{"compound": "AlMe2Cl adsorbed on Si(100)-(2×1), with one OH and one H on each dimer, and every OH on the same side of the row", "system": "coverage 0.85 per nm², intact", "method": "RPBE-D3//r²SCAN+rVV10", "remark": "not checked against measurements; counts from the monomer, though the vapour can be largely dimers", "adsorption energy (negative if bound) [eV]": -1.32}
{"compound": "ZrCl4 on an a-SiO2 slab with surface densities of 2.1 trimethylsiloxy and 2.1 OH per nm²", "system": "coverage 0.69 per nm², intact", "method": "r²SCAN+rVV10", "remark": "not checked against measurements; distant slab atoms move, so it may depend on the cell's size; one small patch, and a learned potential made the glass; the surface is metastable, as it has a lower form", "adsorption energy (negative if bound) [eV]": -1.40}
{"compound": "InMe3 adsorbed on amorphous Al2O3 with 7.2 OH per nm²", "system": "coverage 0.90 per nm², intact", "method": "RPA@PBEsol//r²SCAN+rVV10", "remark": "not checked against measurements; one small patch, and a learned potential made the glass; the surface is metastable, as it has a lower form; at best metastable, as a reacted form is lower in r2SCAN+rVV10; a bond of the surface opens", "adsorption energy (negative if bound) [eV]": -1.05}
{"compound": "SiCl4 on an amorphous HfO2 film surface with [OH] = 6.7 nm⁻²", "system": "coverage 0.84 per nm², intact", "method": "HSE06-D3//r²SCAN+rVV10", "remark": "not checked against measurements; one small patch, and a learned potential made the glass; at best metastable, as a reacted form is lower in r2SCAN+rVV10", "adsorption energy (negative if bound) [eV]": -1.66}
{"compound": "AlMe3 adsorbed on fluorinated rutile TiO2(110), with 5.2 terminal F and 5.2 bridging F per nm²", "system": "coverage 0.87 per nm², intact", "method": "rev-vdW-DF2//r²SCAN+rVV10", "remark": "not checked against measurements; the gap nearly closes, so it's sensitive to the cell and method; depends on the slab's thickness; counts from the monomer, though the vapour can be largely dimers; the surface is metastable, as it has a lower form; at best metastable, as a reacted form is lower in r2SCAN+rVV10", "adsorption energy (negative if bound) [eV]": -0.36}
{"compound": "HN(CH3)2 on Si/Ti-terminated Ti5Si3(0001)", "method": "rev-vdW-DF2", "remark": "this method missed its lab check; the program warned about an electronic state", "adsorption energy (negative if bound) [eV]": -1.42, "formation energy (against CH4(g), NH3(g) and H2(g)) [eV]": 0.47}
{"compound": "3-hexyne adsorbed on Mo(110), with half a layer of O in threefold hollows (2×1)", "system": "coverage 0.89 per nm², intact", "method": "rev-vdW-DF2", "remark": "not checked against measurements; a bond of the surface opens", "adsorption energy (negative if bound) [eV]": -3.25}
{"compound": "Co(acac)2 adsorbed on Co/Si-terminated CoSi2(110)", "system": "acac: acetylacetonate", "method": "RPBE//rev-vdW-DF2", "remark": "the same calculation in rev-vdW-DF2 missed its lab check", "adsorption energy (negative if bound) [eV]": -0.18, "formation energy (against Co(s), CH4(g), H2O(g) and H2(g)) [eV]": 12.87}
{"compound": "adsorbed CH3CCH on the Si termination of C49-TiSi2(021) (indexed with a < c < b)", "method": "optB88-vdW//rev-vdW-DF2", "remark": "the same calculation in rev-vdW-DF2 missed its lab check", "adsorption energy (negative if bound) [eV]": -2.18, "formation energy (against CH4(g) and H2(g)) [eV]": 2.59}
{"compound": "Ru(10-11) with adsorbed NHNH", "method": "r²SCAN+rVV10//rev-vdW-DF2", "remark": "the same calculation in rev-vdW-DF2 missed its lab check", "adsorption energy (negative if bound) [eV]": -3.68, "formation energy (against NH3(g) and H2(g)) [eV]": -0.10}
{"compound": "HfCp(NMe2)3 adsorbed on bare Si0.5Ge0.5(100), with buckled dimers (p(2×2))", "system": "coverage 0.82 per nm², intact", "method": "ωB97M-V//r²SCAN+rVV10", "remark": "the same calculation in r2SCAN+rVV10 missed its lab check; partly dissociated, with a bond stretched by over 18%; one random arrangement of the alloy; at best metastable, as a reacted form is lower in r2SCAN+rVV10", "adsorption energy (negative if bound) [eV]": -2.55}
{"compound": "H2Se adsorbed on β-Si3N4(0001) with 6.0 NH2 and 6.0 NH per nm²", "system": "coverage 0.67 per nm², intact", "method": "RPBE-D3//r²SCAN+rVV10", "remark": "not checked against measurements; at best metastable, as a reacted form is lower in r2SCAN+rVV10", "adsorption energy (negative if bound) [eV]": -0.33}
{"compound": "V(NEtMe)4 adsorbed on bare Cu(111)", "system": "coverage 0.67 per nm², intact", "method": "vdW-DF2", "remark": "the same calculation in r2SCAN+rVV10 missed its lab check", "adsorption energy (negative if bound) [eV]": -0.86}
{"compound": "CH3OH adsorbed on Mo/N-terminated β-Mo2N(001)", "method": "r²SCAN+rVV10//rev-vdW-DF2", "remark": "the same calculation in rev-vdW-DF2 missed its lab check", "adsorption energy (negative if bound) [eV]": -1.10, "formation energy (against CH4(g), H2O(g) and H2(g)) [eV]": 0.18}